Computed values

## monoclinic Ge3SiC (Cm, #8), Al_Si defect (next to 1 C), doped with 7.14% aluminum
r2SCAN+D3(BJ)-ATM results
near-Fermi-level density of states (DOS, window half-width ≈ 0.4 eV): 0.058 states/eV per atom